1. the first transition state in the aqueous oxidation of the Si-Si bond of Si(OSiH3)3-SiH3 (a cluster model of silicon under its native oxide) by peracetic acid, 3 further explicit waters, etchant at 1 mol/L, multistep oxidation; at this point: Si-O forms and H transfer: B3LYP-D4/C-PCM Si-Si distance (bond to the leaving group) 2.335 Å, magnitude of the imaginary frequency 218 cm-1, Si-O distance (forming bond) 2.157 Å, angle between the forming bond and the bond to the leaving group 86 degrees
2. Ge(100)-(2×1), with one H on each dimer atom, band of the Ge-H stretch of GeH bonded to three Ge (8 modes per cell), 1.3 nm² cell: DFT (PBEsol) harmonic wavenumber (intensity-weighted mean) 1999 cm-1
3. orthorhombic ZrSi (Cmcm), silicon self-interstitial: RPBE + transition-state theory with r2SCAN vibrations (remark: the same calculation in r2SCAN missed its lab check on diffusion in compounds) log10 of the defect's own diffusion coefficient in cm²/s at 300 °C (along a) -13.7
4. star-C4 adsorbed on Rh(211), star-C4: three bare carbon atoms around a fourth: rev-vdW-DF2 net Bader charge on the adsorbate -0.98 e, work function change on adsorption (one adsorbate per 1.07 nm²) 0.13 eV, highest harmonic wavenumber of the adsorbate 1128 cm-1
5. elementary step RhF₆* + AlCl₂* → RhF₅* + AlCl₂F* on Al/Rh-terminated RhAl(110): harmonic transition-state theory on rev-vdW-DF2 (remark: this method missed its lab check on barriers; only an estimate, as no saddle converged) log10 of the backward rate constant in s⁻¹ (300 °C, per site at unit coverages) -21.8
6. sinoite (Si$_2$N$_2$O), oxygen–silicon divacancy, charge -1, spin 1/2, about C1 symmetry, nucleus: Si with 1 O at 1.63 Å and 3 N at 1.69 to 1.76 Å, 1.69 Å from the atom with the most spin: PBEsol on HSE06 geometries (remark: the isotropic part lacks core polarization) isotropic ²⁹Si hyperfine coupling a 23.6 MHz, axial ²⁹Si hyperfine coupling b (A∥ = a + 2b) -1.98 MHz
7. bixbyite In$_2$O$_3$, defect pair of a magnesium-on-indium substitution and an indium vacancy defect, charge 0, spin 1, on the In site with 6 O at a mean 2.18 Å and the In site with 6 O at a mean 2.19 Å, about C1 symmetry, nucleus: O with 3 In at 2.06 to 2.15 Å, 3.61 Å from the atom with the most spin: DD-PBE0 on HSE06 geometries isotropic ¹⁷O hyperfine coupling a -2.60 MHz, axial ¹⁷O hyperfine coupling b (A∥ = a + 2b) -2.52 MHz, quadrupole coupling eQVzz/h of ¹⁷O 5.86 MHz, net spin on the atom (in its Voronoi cell) 0.026 electrons
8. the aqueous oxidation of the Si-Ge bond of SiH2(OH)-Ge(GeH3)3 (a cluster model of SiGe) by peracetic acid, 3 further explicit waters, etchant at 1 mol/L, multistep oxidation: LC-ωPBE-D3(BJ)/SMD//B3LYP-D4 (remark: this method missed its lab check) Gibbs energy of the reactant complex relative to the separated reactants (25 °C) 15.2 kJ/mol, Gibbs energy of the first intermediate relative to the separated reactants (adduct, 25 °C) 63.4 kJ/mol, Gibbs energy of the second intermediate relative to the separated reactants (adduct, 25 °C) 30.9 kJ/mol, Gibbs energy of the third transition state relative to the separated reactants (Si-O forms, Ge-O forms, Si-Ge breaks and O-O breaks, 25 °C) 93.3 kJ/mol, Gibbs energy of the product complex relative to the separated reactants (25 °C) -425.6 kJ/mol
9. porous organosilicate glass (SiCOH) with a CH3:Si ratio of 2:3 (Si$_{27}$C$_{18}$O$_{45}$H$_{54}$ model), reaction Si-O + HBr → Si-Br + H-O of one molecule with one Si-O bond, after reaction at a single site chosen for low TS energy (bond length 1.64 Å, attacked Si bound to 3 O and 1 C, leaving O bound to 2 Si at 133° to the reacting bond): r2SCAN+rVV10 (remark: the glass is a bond-switching model) Bader charge of the attacked Si 3.02 e, Bader charge of the leaving O -1.47 e, Bader charge of the molecule's Br -0.71 e, Bader charge of the transferred H 0.64 e
10. HfO$_2$ glass, one Kr atom, at rest in the lowest-energy site of one cell, centered 0.72 Å from the nearest atom of the pristine glass, shortest contact Kr–O 2.62 Å: r2SCAN+rVV10 (remark: a learned potential made the glass; bonds of the glass change) harmonic wavenumber of the guest with the glass held still (highest mode) 180 cm-1, harmonic wavenumber of the guest with the glass held still (2nd highest mode) 130 cm-1, harmonic wavenumber of the guest with the glass held still (3rd highest mode) 80 cm-1
11. bare Ru(0001), reaction [C2H3O2]* + Ru(EtCp)2 → EtCp* + [C2H3O2]Ru(EtCp)* (Ru(EtCp)2 = bis(ethylcyclopentadienyl)ruthenium) at a full inhibitor layer of acetic acid (bound by AcOH → C2H3O2* + ½ H2; 7.6 per nm²), less one molecule per cell,, 1.57 nm² cell, gas at 10 Pa: transition-state theory on rev-vdW-DF2//r2SCAN+rVV10 (remark: not checked against measurements; from a constrained structure, not a true saddle; the final products' energy is unknown; with estimated vibrations) log10 of the net rate per site in s⁻¹, ignoring competing reactions (150 °C) -51.0, log10 of the net rate per site in s⁻¹, ignoring competing reactions (250 °C) -41.6, log10 of the net rate per site in s⁻¹, ignoring competing reactions (350 °C) -35.1
12. splitting of chemisorbed SiF$_4$ into adsorbed SiF$_3$ and a fluorine adatom on Si-terminated C54-type TiSi$_2$(111): RPBE//rev-vdW-DF2 (remark: DFT didn't follow the whole path) activation barrier from the adsorbed reactant 1.08 eV, energy of the transition state relative to the gas-phase reactant 1.15 eV
13. Co at the metal/ceramic-type coincidence boundary joining Cu(111) to the Si-terminated (111) face of 3C-SiC, interfacial solute density of one atom per 0.72 nm², 13:9 surface cells in coincidence at 13.9°, SiC side strained by -1.4% and -1.4%: r2SCAN meta-GGA (remark: not checked against measurements; an idealized interface, with no sites tried inside the SiC) segregation energy from a substitutional site in bulk Cu (negative if bound) (most stable site) -0.26 eV
14. one W atom on freestanding single-layer graphene hosting a DV(555-777) defect, relaxed adsorption geometry: r2SCAN+rVV10 Bader charge of W 1.54 e, Hirshfeld moment of W 0.44 μB, net spin moment 0 μB, shortest W-C distance 1.93 Å
15. monoclinic (P21/c) HfO2 with Sn on 3.12% of the cation sites, stress-free, one quasi-random Hf31SnO64 cell: DFT-LDA (remark: not checked against measurements) calculated band gap (counting any defect levels) 3.73 eV
16. amorphous InGaZnO$_4$ quenched at 3 K/ps, O atom (bonded to 1 In, 1 Ga and 1 Zn; 3.40 Å from the defect) at interstitial H (charge -1; as H on metal; nearest metals Zn at 1.7 Å, Ga at 1.8 Å, Ga at 3.0 Å, Zn at 3.3 Å and Ga at 3.3 Å): LAK on r2SCAN geometries (remark: such values missed their lab check; a learned potential made the glass; usually not the lowest form at this charge; includes a lasting rearrangement of the glass) quadrupole coupling C_Q of ¹⁷O 5.23 MHz
17. Mo(110), with half a layer of O in threefold hollows (2×1), Cl atom (in Cl2Ti; bonded to Ti, and to Mo of the surface) of reacted TiCl4 (split into Cl2Ti (on Mo and O) and 2 × Cl (on Mo)), coverage 0.89 per nm²: RPBE ΔSCF on r2SCAN+rVV10 geometries (remark: its lab check passed, but had no case like this; other products may be lower) core-level Cl 2p3/2 binding energy (from the Fermi level, calibrated to one measured line) 199.01 eV
18. polar orthorhombic (Pca21) HfO2 with Al on 12.5% of the cation sites and F on 6.25% of the anion sites, stress-free, one quasi-random Hf28Al4O60F4 cell, uniform polarization reversal through the tetragonal structure: DFT (PBEsol) (remark: the same calculation in r2SCAN+rVV10 missed its lab check; a more distorted form of the stress-free polar phase is lower; the tetragonal structure is distorted; real films switch at far lower fields) intrinsic coercive field from the path's steepest slope (forward) 11.9 MV/cm, intrinsic coercive field from the path's steepest slope (backward) 11.9 MV/cm
19. C-decorated asymmetric Σ75 (3 $\bar{4}$ 0)/(2 $\bar{1}$1 10) GB (52.2°) in fcc Cu, putative ground state, 2.09 solutes/nm²: DFT (PBEsol) (remark: not checked against measurements; may depend on the cell's size) segregation energy from its most stable site in bulk Cu (negative if bound) (mean per solute atom) -1.28 eV
20. a shorted capacitor of wurtzite AlN (0001) between N-ended WN(0001) electrodes, 8 cation planes thick, NiAs-type WN strained to fit the film, abrupt single-domain model, at the interface that the polarization points toward: r2SCAN+rVV10 (remark: not checked against measurements; an electrode reconstructed) distance from the film's outermost cations to the electrode's first plane 1.83 Å, buckling of the electrode's first plane 0.13 Å, Bader charge of the nearer half of the electrode -7.61 e/nm², mean Bader charge of the film's outermost N -2.35 e, greatest height of the film's N beyond its outermost cations -0.56 Å
21. RhSi (Pnma), Si vacancy: DFT (PBEsol) (remark: the same calculation in r2SCAN missed its lab check on diffusion in compounds) migration barrier (along a) 1.75 eV, activation energy of diffusion, formation plus migration (along a, stoichiometric crystal at 300 °C) 3.97 eV, migration barrier (along b) 0.92 eV, activation energy of diffusion, formation plus migration (along b, stoichiometric crystal at 300 °C) 3.14 eV, migration barrier (along c) 1.75 eV, activation energy of diffusion, formation plus migration (along c, stoichiometric crystal at 300 °C) 3.97 eV
22. β-Si3N4 (P63/m), B on Si's site next to C on N's site, charge 0, on the N site with 3 Si at 1.73 Å, atom: C with 1 B at 1.75 Å, 1 N at 1.87 Å and 2 Si at 1.89 Å, part of the defect: PBEsol ΔSCF on r2SCAN geometries (remark: such values missed their lab check) core-level C 1s binding-energy shift (relative to C on Si's site at charge 0) -4.93 eV
23. amorphous In-Ga-Zn oxide (In:Ga:Zn = 4:1:1), In atom (bonded to 5 O; 2.89 Å from the defect) at interstitial H (charge -1; as a hydroxyl; nearest metals In at 2.4 Å, In at 2.5 Å, In at 2.8 Å, In at 2.9 Å and In at 2.9 Å): r2SCAN meta-GGA (remark: such values missed their lab check, which had only other elements; a learned potential made the glass; it may ionize in a larger cell; metals trap two of the electrons, and in HSE06 such forms are almost never as stable as charge +1; includes a lasting rearrangement of the glass; the sign means little, as η is near 1) quadrupole coupling C_Q of ¹¹⁵In -304 MHz, field-gradient asymmetry η 0.95
24. Cl_O in amorphous In-Ga-Zn-O (In:Ga:Zn = 1:2:1), O site originally coordinated by three Zn (1.93, 1.94, 2.01 Å) and one Ga (2.02 Å), E$_F$ at the CBM, referenced to ½Cl$_2$ and ½O$_2$: HSE06 (relaxed in HSE06) (remark: a learned potential made the glass; not checked against measurements; one site in one model) formation energy (charge +1) 0.88 eV, formation energy (charge -1) 3.11 eV